Calculated properties

crystal  case  theory  result
an isolated pair of neutral F and Rh atoms  lowest electronic state found, spin-unrestricted  scalar-relativistic r²SCAN  ⟨S²⟩(R = 0.5 Å) 2.10; ⟨S²⟩(R = 0.6 Å) 2.08; ⟨S²⟩(R = 0.7 Å) 2.05; ⟨S²⟩(R = 0.8 Å) 2.01; ⟨S²⟩(R = 0.9 Å) 2.00; ⟨S²⟩(R = 1 Å) 2.01
boron–rubidium neutral-atom pair in isolation  lowest-energy spin-unrestricted solution found  scalar-relativistic r²SCAN  ⟨S²⟩(R = 0.4 Å) 2.00; ⟨S²⟩(R = 0.45 Å) 2.00; ⟨S²⟩(R = 0.5 Å) 2.01; ⟨S²⟩(R = 0.6 Å) 2.01; ⟨S²⟩(R = 0.7 Å) 2.01; ⟨S²⟩(R = 0.8 Å) 2.01
chlorine–tellurium neutral-atom pair in isolation  lowest-energy spin-unrestricted solution found  scalar-relativistic r²SCAN  ⟨S²⟩(R = 2 Å) 0.76; ⟨S²⟩(R = 2.2 Å) 0.76
rhodium–hafnium neutral-atom pair in isolation  lowest-energy spin-unrestricted solution found  scalar-relativistic r²SCAN  ⟨S²⟩(R = 0.35 Å) 0.76; ⟨S²⟩(R = 0.4 Å) 0.75; ⟨S²⟩(R = 0.45 Å) 3.76; ⟨S²⟩(R = 0.5 Å) 3.75; ⟨S²⟩(R = 0.6 Å) 3.75; ⟨S²⟩(R = 0.7 Å) 3.76